Calculated properties

formula	symmetry	case	theory	remark	result
AgBi2F12	P-1, no. 2	-	r2SCAN+rVV10	the magnetic order is undecided	maximum on-site magnetic moment 0.61 Bohr magnetons; magnetisation μ_0M 0.05 T
KPt2S3	R-3m, no. 166	-	DFT-HSE06	-	theoretical direct gap E_g^dir 2.12 eV; theoretical fundamental gap including spin–orbit effects 2.03 eV
Sc4SbTe3	I4/mmm, no. 139	-	DFT-r2SCAN	-	compression modulus 67 GPa
Ti5Sb	P-62m, no. 189	-	DFT-r2SCAN	-	theoretical E_gap 0.00 eV
Zr2ZnC	Cmcm	(001) surface	DFT-r2SCAN	-	specific surface energy 1.70 J/m2
Ba3Nb4O12	Im-3m, no. 229	-	the RPA on formation and cohesion (on r2SCAN's orbitals)	-	E_coh (RPA) 6.33 eV/atom; energy of formation from the elements within the RPA -3.03 eV/atom
Ba3Hf2O7	I4/mmm, no. 139	-	DFT-HSE06	-	theoretical E_gap 5.18 eV
Ti3GaC2 MAX phase	-	-	PBEsol+DMFT at 600 K with a fixed double counting, paramagnetic	-	theoretical paramagnetic-phase band gap from dynamical mean-field theory 0.0 eV; DMFT mass renormalization 1.11; coefficient of the T-linear electronic heat capacity per formula unit in DMFT 4.9 mJ/(mol K²); DMFT instantaneous local magnetic moment 1.532 Bohr magnetons; long-time local moment from DMFT 0.08 Bohr magnetons
Sr2NiIrO6	I4/m, no. 87	-	DFT-r2SCAN	-	E_f -1.93 eV/atom
SrSiN2	P2_1/c, no. 14	-	r2SCAN+rVV10	-	E_f -1.46 eV/atom
Cd2GeSiP4	I-4, no. 82	-	DFT-r2SCAN	-	density ρ 4.28 g cm⁻³; energy relative to the most stable decomposition products 0 meV per atom; cohesive energy 3.26 eV/atom
V4Si2C	Pbam	-	DFT-r2SCAN	-	E_f -0.58 eV/atom
RhPS	P2_13, no. 198	-	r2SCAN+rVV10	-	V/N 15.0 A^3/atom
LaTe3	Cmcm, no. 63	-	optB86b-vdW	-	magnetic moment per atom 0.00 Bohr magnetons per atom
MoSi2-type Ti2Pd	I4/mmm, no. 139	-	DFT-r2SCAN	-	compression modulus 152 GPa
ordered PbSe0.75S0.25	P4/mmm, no. 123	-	r2SCAN+rVV10	-	E_f -0.66 eV/atom
CuAu-I-type MnPt	-	transition: Néel	r2SCAN fit to orders	-	molecular-field Néel point (fit to ordered spin states) 1076 K; θ_CW (fit to energies of magnetic configurations) -711 K; spin-wave bandwidth (total-energy mapping method) 228 meV; magnon speed from a fit to the energies of magnetic configurations 30.6 km/s
La12Co6Ga	Im-3, no. 204	-	DFT-r2SCAN	the magnetic order is undecided	maximum on-site magnetic moment 0.98 Bohr magnetons; magnetisation μ_0M 0.02 T; magnitude of the spin polarisation P at the Fermi energy 8 %; energy by which FM order is favored over the best competing order -16 meV per magnetic atom
Li2InAlSe4	I-4	-	DFT-r2SCAN	-	E_f -1.16 eV/atom
Mg3Te2S(01-13)	P3m1, no. 156	-	r2SCAN+rVV10	-	specific surface energy 0.54 J/m2
Mn2FeTaO6	R3, no. 146	-	r2SCAN+U	-	magnetic moment per atom 0.50 Bohr magnetons per atom
Na4FeAl3O8	P1, no. 1	-	DFT-r2SCAN	the magnetic order is undecided	maximum on-site magnetic moment 3.69 Bohr magnetons; magnetisation μ_0M 0.29 T; energy by which FM order is favored over the best competing order 0.0 meV per magnetic atom
W3NiB3	Cmcm	(130) surface, no spin	DFT-r2SCAN	-	work function 4.97 eV
Sc4C3	I-43d	-	DFT-r2SCAN	-	density ρ 3.84 g cm⁻³; energy relative to the most stable decomposition products -46 meV per atom; cohesive energy 6.21 eV/atom